Q: What does r2SCAN give for PTb4Te3 (#65)?
A: The B0 is 70 GPa.

Task: estimate the r2SCAN result for GeS4Sr2 (#11).
Answer: B0 36 GPa

Q: What does r2SCAN give for Ag5Pd4 (#139)?
A: The B0 is 136 GPa.

Q: What does r2SCAN give for BiCa2Pd2 (#71)?
A: The B0 is 66 GPa.

Q: What does r2SCAN give for Ir2NbAl (I4/mmm)?
A: The B0 is 263 GPa.

Task: estimate the r2SCAN result for ScRhSb (F-43m).
Answer: B0 123 GPa

Task: estimate the r2SCAN result for Hf2Zr2C3 (C2/m).
Answer: B0 185 GPa

Q: What does PBEsol give for NiAs-type AsTi?
A: The B0 is 128 GPa.

Q: What does r2SCAN give for Ni2Rh13 (#2)?
A: The B0 is 194 GPa.

Task: estimate the r2SCAN result for FeNiTi4 (#216).
Answer: B0 130 GPa

Task: estimate the r2SCAN+rVV10 result for HfSnO4 (Cmmm).
Answer: B0 221 GPa

Task: estimate the r2SCAN+rVV10 result for BiS5Se (#1).
Answer: B0 10 GPa

Task: estimate the r2SCAN+rVV10 result for C15 Bi2K.
Answer: B0 34 GPa

Task: estimate the r2SCAN+rVV10 result for CdAlSbSe (R3m).
Answer: B0 55 GPa

Q: What does PBEsol give for CdO4Rh2 (#227)?
A: The B0 is 186 GPa.

Q: What does PBEsol give for Nb3Te (#223)?
A: The B0 is 184 GPa.

Task: estimate the r2SCAN+rVV10 result for BiCsTe2 (#166).
Answer: B0 29 GPa

Q: What does r2SCAN give for NaNbO3 (#62)?
A: The B0 is 68 GPa.
Experimentally, NaNbO3 (Pbcm) has a bulk modulus of 157.5 GPa (298 K).

Q: What does r2SCAN+rVV10 give for Cd2Li5Sr3 (#65)?
A: The B0 is 16 GPa.

Q: What does r2SCAN give for HfNb2Mo (Fm-3m)?
A: The B0 is 173 GPa.

Task: estimate the r2SCAN+rVV10 result for CLi2N2 (#139).
Answer: B0 54 GPa

Task: estimate the r2SCAN result for Co3Ti2Zr (#164).
Answer: B0 146 GPa

Task: estimate the r2SCAN result for TiCdAl2 (P4/mmm).
Answer: B0 106 GPa

Q: What does PBEsol give for Sc5Bi4Te (I4/m)?
A: The B0 is 66 GPa.

Task: estimate the r2SCAN+rVV10 result for CdLi2Se4Sn (#33).
Answer: B0 34 GPa

Q: What does r2SCAN give for BaCu2Sb2 (P4/nmm)?
A: The B0 is 63 GPa.

Q: What does r2SCAN give for Al7Cu24Pt (#44)?
A: The B0 is 157 GPa.

Q: What does r2SCAN give for Ag32WY31 (#229)?
A: The B0 is 74 GPa.

Q: What does r2SCAN give for NaPd3S4 (#223)?
A: The B0 is 102 GPa.

Task: estimate the r2SCAN+U result for CuO6V2 (#2).
Answer: B0 42 GPa

Q: What does r2SCAN+rVV10 give for GeNiSc2 (#11)?
A: The B0 is 103 GPa.

Q: What does r2SCAN+rVV10 give for Ba2InSe5Sm (#36)?
A: The B0 is 40 GPa.